Calculated properties

According to DFT-PBEsol, a neutral Ca-on-Mn antisite in Ca2MnWN4 (Pmn21) (32-atom cell, from the pure elements) has a formation energy of -2.24 eV.

According to DFT (LDA), a neutral W-on-Nb antisite in NbWGeSi3 (P4mm) (24-atom cell, from the pure elements) (remark: doubtful: it includes the strain energy of another functional's geometry) has a formation energy of 0.66 eV.

According to OFR2, a neutral copper-site vacancy (V_Cu) (5-fold site) in tetragonal MgLa2Cu3Zn4 (P-4m2) (30-atom cell, from the pure elements) (remark: doubtful: it includes the strain energy of another functional's geometry) has a formation energy of 0.76 eV.

According to r²SCAN+rVV10, neutral antisite cadmium on the zinc sublattice (Cd_Zn) in trigonal Cd5ZnSe2Te4 (P3m1) (48-atom cell, from the pure elements) has a formation energy of -0.03 eV.

At the DFT-PBEsol level, a neutral cobalt-site vacancy (V_Co) (next to 6 Co and 6 Ni) in monoclinic Co2PtNi3 (C2/m) (36-atom cell, from the pure elements) shows a formation energy of 1.61 eV.

According to hybrid DFT (HSE06), a neutral titanium-site vacancy (V_Ti) (11-fold site) in monoclinic Ti3Bi (C2) (32-atom cell, Ti-rich) (remark: doubtful: it includes the strain energy of another functional's geometry) has a formation energy of 2.14 eV.

At the MACE-MPA-0 (machine-learned potential) level, neutral antisite magnesium on the nickel sublattice (Mg_Ni) in monoclinic MgNi4Al8 (C2/m) (26-atom cell, from the pure elements) shows a formation energy of 2.46 eV.

According to PET-OMAD-S (machine-learned potential), a neutral yttrium-site vacancy (V_Y) in orthorhombic YGeBi (Cmcm) (30-atom cell, from the pure elements) has a formation energy of 3.38 eV.

At the SOGGA level, neutral antisite gallium on the antimony sublattice (Ga_Sb) (site 1 of 4) in rhombohedral GaAl7As4Sb4 (R3m) (48-atom cell, from the pure elements) (remark: doubtful: it includes the strain energy of another functional's geometry) shows a formation energy of 1.58 eV.

At the DFT (r2SCAN) level, a neutral Hf vacancy in HfNi2Si2 (P4/nmm) (40-atom cell, from the pure elements) shows a formation energy of 4.07 eV.

At the DFT (r2SCAN) level, a neutral oxygen-site vacancy (V_O) (site 2 of 3) in tetragonal Ba2LaTi2O7 (I4/mmm) (24-atom cell, from the pure elements) shows a formation energy of 6.45 eV.

According to hybrid DFT (HSE06), a neutral gallium-site vacancy (V_Ga) (site 4 of 7) in triclinic Ga7N2P2As3 (P1) (28-atom cell, from the pure elements) (remark: doubtful: it includes the strain energy of another functional's geometry) has a formation energy of 3.40 eV.